GGA-PBE predicts that the (100) surface plane of V2RuCoSi2 (space group Pmn21, #31) (7.4 Å film) has a work function φ of 4.67 eV.
vdW-DF gives the (001) surface plane of Ag (10.1 Å film) a work function φ of 4.09 eV. In experiments on it, the work function is 4.64 eV (fcc, single crystal, (001) face).
GGA-PBE predicts that the (110) surface plane of rocksalt ZrN (8.0 Å film) has a work function φ of 2.91 eV. In the lab, ZrN (Fm-3m) shows a work function of 3.9 eV.
GGA-PBE gives the (11-20) surface plane of NiAs-type LaI (8.0 Å film) a work function φ of 2.38 eV.
GGA-PBE gives the (111) surface of Ti (space group Fm-3m) (19.0 Å film) a work function φ of 4.47 eV. When Ti (P63/mmc) is measured, the work function is 4.17 eV (photoelectric).
GGA-PBEsol gives the (001) surface plane of Zr3CN2 (space group Immm, #71) (14.6 Å film) a work function φ of 2.55 eV.
GGA-PBEsol predicts that a neutral Se vacancy in a sheet of Hf3S4Se2 (27-atom cell) (remark: doubtful: the k-mesh, or the interpolation on it, may be too coarse) has a work function φ of 4.91 eV.
PBE+D3(BJ) gives a two-dimensional (2D) nanosheet of NbS2 (space group P63/mmc, #194) (5 layers) a work function φ of 6.13 eV.
GGA-PBE gives the (10-10) surface plane of PdNi2 (space group P-3m1, #164) (9.1 Å film) a work function φ of 4.81 eV.
DFT-LDA predicts that a two-dimensional (2D) nanosheet of NbW2S6 (space group Cm, #8) (1 layer) has a work function φ of 6.04 eV.
GGA-PBEsol predicts that the (010) surface plane of TiVS2 (space group Pmc21, #26) (17.4 Å film) has a work function φ of 2.98 eV.
GGA-PBEsol gives the (010) surface plane of W4Mo (space group Fmmm, #69) (6.7 Å film) a work function φ of 4.94 eV.